First-principles data

| Formula | Symmetry | System | Theory | Electron affinity χ [eV] |
|---|---|---|---|---|
| TiRuO₄ (titanium ruthenium oxide) | No. 109 | (110) facet, film 4.6 angstroms in thickness | DFT-PBEsol | 6.15 |
| In3GaN4 | Cm | (010) surface, 5.2 Å film | PBEsol+D3(BJ) | 4.74 |